Calculated properties

auricupride (Cu$_3$Au)
functional: PBEsol
lowest optical phonon at the zone centre (negative if imaginary): 124.5 cm⁻¹

SnGaZn$_4$Y$_6$ [C2/m]
functional: PET-OMAD-S (machine-learned potential)
volume: 22.5 Å³ per atom